FeNiSe4 in No. 12; HSEsol; max. atomic spin moment ms: 2.677 μB
Mg2Cd4S5Se in No. 8, neutral Mg_i, periodic cell with 36 atoms; LDA; max. atomic spin moment ms: 0.000 μB
molybdenum(III) iodide (MoI3) in No. 59, Se_I (site 2 of 4), 1 of 24 replaced; r2SCAN+rVV10 (remark: doubtful: the cell may not be fully relaxed); max. atomic spin moment ms: 2.270 μB
gadolinium ditelluride (GdTe2) in No. 129, (100)-oriented surface, 8.8 Å thick layer; PBEsol; max. atomic spin moment ms: 6.953 μB
MnPt2Se6 in No. 12, freestanding sheet, 1-layer; PBEsol+U+SOC; max. atomic spin moment ms: 3.839 μB; maximum absolute site-resolved orbital moment m_orb: 0.015 μB
CuMnBiSe3 in No. 11, (100)-oriented surface, 15.1 Å thick layer; PBEsol (remark: not the ground state); max. atomic spin moment ms: 4.128 μB
HP-clinoenstatite magnesium metasilicate, Cr_Si, 1 of 8 replaced; PBEsol (remark: doubtful: two programs disagree under PBEsol); max. atomic spin moment ms: 1.497 μB
cobalt(II) pyrovanadate (Co2V2O7) in No. 12, (010)-oriented surface, 8.5 Å thick layer; HSEsol; max. atomic spin moment ms: 2.672 μB
nickel(II) stannate (NiSnO3) in No. 161; mBEEF; max. atomic spin moment ms: 1.634 μB
Mo8Cr4S8AsSe15 in No. 156; r2SCAN+rVV10 (remark: doubtful: the moment doesn't fit the electron count, so bands are partly filled on this k-mesh); max. atomic spin moment ms: 2.397 μB
Ti2VS4Te2 in C2/m; HSE06+D3(BJ); max. atomic spin moment ms: 1.750 μB
6H-Ba3CaRu2O9; r2SCAN+rVV10 (remark: not the ground state); max. atomic spin moment ms: 1.118 μB
NaAl23N24 in No. 146; LDA; max. atomic spin moment ms: 0.526 μB
Mn3Ir in No. 221, (111)-oriented surface, 8.2 Å thick layer; r2SCAN (remark: doubtful); max. atomic spin moment ms: 4.270 μB
CuCr2Te4 in I41/amd, Fe substituting for Cu, 1 in 4; PBEsol; max. atomic spin moment ms: 2.964 μB
Ga6P3AsSb2 in No. 156, neutral V_Sb (site 2 of 2), periodic cell with 36 atoms; PBEsol (remark: doubtful); max. atomic spin moment ms: 0.033 μB